Calculated properties

CaClCs2I3 [No. 71] by DFT-r2SCAN (remark: doubtful) => hole mass (harmonic mean over directions) 1.599 m_e
AsGa5N2P2 [No. 44] by DFT (LDA) => hole mass (harmonic mean over directions) 0.169 m_e
ClI5In2KLa [No. 1] by DFT-r2SCAN => hole mass (harmonic mean over directions) 1.106 m_e
TiRuFeGe [F-43m] by TASK => hole mass (harmonic mean over directions) 0.209 m_e
Au2InScSe3S [P1] by DFT-PBEsol (remark: doubtful) => hole mass (harmonic mean over directions) 0.716 m_e
AgIn5S8 (silver indium sulfide) [No. 111] by mTASK => hole mass (harmonic mean over directions) 1.538 m_e
Al3BaH3Sn3Sr2 [No. 146] by DFT-r2SCAN => hole mass (harmonic mean over directions) 0.192 m_e
AgCaLaSeTe2 [No. 63] by DFT (LDA) => hole mass (harmonic mean over directions) 0.482 m_e
HfSiGe2O8 [Cmmm] by DFT-PBEsol => hole mass (harmonic mean over directions) 1.681 m_e, shear modulus (Hill average) 133.3 GPa, Young's modulus (Hill average) 336.6 GPa, Poisson's ratio (Hill average) 0.263, longitudinal speed of sound in a polycrystal 7.796 km/s
CaBa2Br6 (calcium barium bromide) [No. 166] by r2SCAN+rVV10 (remark: doubtful) => hole mass (harmonic mean over directions) 2.308 m_e
BeMg3O4 (beryllium magnesium oxide) [No. 121] by DFT-PBEsol (remark: doubtful) => hole mass (harmonic mean over directions) 1.062 m_e
KAlGe (potassium aluminum germanide) [No. 187] by r2SCAN+rVV10 (remark: doubtful) => hole mass (harmonic mean over directions) 0.438 m_e
InScMo2O8 (indium scandium molybdenum oxide) [No. 164] by DFT-PBEsol => hole mass (harmonic mean over directions) 1.385 m_e, shear modulus (Hill average) 17.29 GPa, Young's modulus (Hill average) 44.99 GPa, elastic constant C11 90.15 GPa, elastic constant C12 44.53 GPa
BaTiF6 (barium titanium fluoride) [No. 67] by DFT (LDA) (remark: doubtful) => hole mass (harmonic mean over directions) 3.251 m_e
ordered Sc0.2Al0.4Ga0.4N [No. 160] by DFT (LDA) => hole mass (harmonic mean over directions) 0.744 m_e
F3NSr3 [No. 221] by DFT-r2SCAN => hole mass (harmonic mean over directions) 0.571 m_e, shear modulus (Hill average) 42.40 GPa, Young's modulus (Hill average) 104.5 GPa, elastic constant C11 144.3 GPa, elastic constant C12 25.55 GPa
CsYIn2Cl6 (cesium yttrium indium chloride) [No. 146] by MS1 => hole mass (harmonic mean over directions) 1.502 m_e
Na2MgH4 (sodium magnesium hydride) [No. 139] by TASK (remark: doubtful) => hole mass (harmonic mean over directions) 1.192 m_e
In2GaAl2P5 [I-4m2] by DFT-r2SCAN => hole mass (harmonic mean over directions) 0.278 m_e
Cs2Ba2AsSb [P4mm] by DFT-PBEsol => hole mass (harmonic mean over directions) 0.869 m_e, shear modulus (Hill average) 5.17 GPa, Young's modulus (Hill average) 13.77 GPa, elastic constant C11 24.29 GPa, elastic constant C12 3.70 GPa
ordered Mg0.75Zn0.25Se0.75Te0.25 [No. 8] by DFT-PBEsol (remark: doubtful) => hole mass (harmonic mean over directions) 0.428 m_e
CdInN4PZn [No. 7] by r2SCAN+D4 => hole mass (harmonic mean over directions) 1.018 m_e
CsCuCdTe2 (cesium copper cadmium telluride) [No. 67] by DFT-r2SCAN => hole mass (harmonic mean over directions) 0.813 m_e
CsTlSnCl5Br [Imm2] by DFT (LDA) (remark: doubtful) => hole mass (harmonic mean over directions) 1.004 m_e
GeSSeSr [No. 123] by DFT (LDA) => hole mass (harmonic mean over directions) 0.104 m_e
BaMgZnSe3 [Cmcm] by DFT-PBEsol => hole mass (harmonic mean over directions) 0.428 m_e, shear modulus (Hill average) 21.64 GPa, Young's modulus (Hill average) 55.64 GPa, highest zone-centre vibration of the computed cell 263.6 cm⁻¹, Poisson's ratio (Hill average) 0.285, longitudinal speed of sound in a polycrystal 3.696 km/s
ITeY [No. 59] by r2SCAN+D3(BJ) (remark: doubtful) => hole mass (harmonic mean over directions) 0.464 m_e
Ca2CdSTe2 [No. 71] by optB88-vdW => hole mass (harmonic mean over directions) 0.493 m_e
ordered In0.5Al0.25Ga0.25Se [No. 5] by DFT-r2SCAN => hole mass (harmonic mean over directions) 0.463 m_e, highest zone-centre vibration of the computed cell 380.5 cm⁻¹
Rb3GaF6 (rubidium gallium fluoride) [No. 2] by DFT-PBEsol (remark: doubtful) => hole mass (harmonic mean over directions) 5.012 m_e
KGaGeSe2S2 [C2] by DFT-HSE06 => hole mass (harmonic mean over directions) 1.776 m_e, shear modulus (Hill average) 12.23 GPa, Young's modulus (Hill average) 30.91 GPa, highest zone-centre vibration of the computed cell 388.2 cm⁻¹, energy of mixing from KGaGeS4 and KGaGeSe4 in the I-4 structure 3.157 meV/atom, Poisson's ratio (Hill average) 0.264
Ba2BrCClN2 [No. 8] by DFT-PBEsol (remark: doubtful) => hole mass (harmonic mean over directions) 5.898 m_e